Simulation summary

According to r2SCAN+SOC, In_Pt in Pt3Al in Pm-3m (1/24 substitution) (remark: doubtful: it includes the strain energy of another functional's geometry) has a substitution energy E_sub of -0.28 eV. At the HSE06 level, a vanadium-for-Mo substitution (next to 6 Se) in NbMo3Se4Te4 in P3m1 (1/9 substitution) (remark: doubtful: it includes the strain energy of another functional's geometry) shows a substitution energy E_sub of 0.09 eV. According to SCAN+rVV10, Be_Si (12-fold site) in TiSi2 in C2/c (1/20 substitution) (remark: doubtful: it includes the strain energy of another functional's geometry) has a substitution energy E_sub of -0.10 eV. According to LDA, Hg_In (site 1 of 3) in Cu4In3AlSe8 in P1 (1/6 substitution) (remark: doubtful: it includes the strain energy of another functional's geometry) has a substitution energy E_sub of 0.97 eV. At the HSE06 level, Cu substituting for Cr in Nb6MoCr in I4/mmm (1 in 4) shows a substitution energy E_sub of -0.84 eV. According to r2SCAN, Fe substituting for Pt in NiAs-type PtSn in P63/mmc (1 in 16) has a substitution energy E_sub of 1.55 eV. At the r2SCAN level, Ag substituting for Pd in Pd2NiZn in Fm-3m (1 in 16) (remark: doubtful: the cells may be in different spin or electronic states, so their differences needn't come from the stated change) shows a substitution energy E_sub of 0.63 eV. According to r2SCAN, B substituting for C (next to 3 Ta and 3 V) in TiTa2VC3 in R3m (1 in 12) has a substitution energy E_sub of 0.47 eV. At the HSE06 level, Al_In (site 3 of 3) in Sc3In3Ga2N8 in Pm (1/6 substitution) (remark: doubtful: it includes the strain energy of another functional's geometry) shows a substitution energy E_sub of -2.89 eV. According to HSE06, Mg substituting for Li (site 1 of 2) in Li2PbF6 in R3 (1 in 8) (remark: doubtful: it includes the strain energy of another functional's geometry) has a substitution energy E_sub of -1.53 eV. According to AM05, Pb substituting for Sb (site 1 of 2) in Sc8BiSb5 in I-4 (1 in 10) (remark: doubtful: it includes the strain energy of another functional's geometry) has a substitution energy E_sub of 1.16 eV. According to MS-PBEl, F_B in Pt2B in P63/mmc (1/8 substitution) (remark: doubtful: it includes the strain energy of another functional's geometry) has a substitution energy E_sub of 2.00 eV. According to HSE06, Sn_Ga (next to 3 As and 1 Sb) in In2GaAs2Sb in P1 (1/6 substitution) has a substitution energy E_sub of 0.99 eV. At the SevenNet-l3i5+D3(BJ) (machine-learned potential) level, Br_I (5-fold site) in Cs3LaI6 in P42/m (1/24 substitution) shows a substitution energy E_sub of -0.48 eV. According to r2SCAN+SOC, Sn_Si (next to 3 Pd, 1 Si and 5 Ti) in Ti2PdSi2 in C2/m (1/12 substitution) has a substitution energy E_sub of 2.07 eV. According to MACE-MPA-0 (machine-learned potential), Hf_V in Ta2VSi2 in P4/mbm (1/6 substitution) has a substitution energy E_sub of -0.05 eV. According to PBEsol, Ta substituting for Mg in bridgmanite (MgSiO3) in Pnma (1 in 8) has a substitution energy E_sub of 8.06 eV. At the HSE06+D3(BJ) level, Mg_In in InSiTe3 in P-31m (1/6 substitution) (remark: doubtful: it includes the strain energy of another functional's geometry) shows a substitution energy E_sub of -0.37 eV. According to SCAN+rVV10, Be_Pd in Pd3In in Pm-3m (1/24 substitution) (remark: doubtful: it includes the strain energy of another functional's geometry) has a substitution energy E_sub of -0.46 eV. At the HSE06 level, Al substituting for Zn in Sc4Ru2ZnGa in R-3m (1 in 4) (remark: doubtful: it includes the strain energy of another functional's geometry) shows a substitution energy E_sub of -0.26 eV. According to HSE06, Ti_Y in MgY2Sn9 in P4/mmm (1/4 substitution) has a substitution energy E_sub of 2.44 eV. According to r2SCAN, Zn substituting for Ag (site 3 of 3) in Ag3Cu in P4/nmm (1 in 24) has a substitution energy E_sub of -0.23 eV. According to WC, Cu_Au (site 4 of 4) in Ca3Au8Si3 in P-1 (1/16 substitution) (remark: doubtful: it includes the strain energy of another functional's geometry) has a substitution energy E_sub of 0.33 eV. At the TM level, Fe_Co in ScCoAl5 in P4/mmm (1/4 substitution) shows a substitution energy E_sub of 0.57 eV.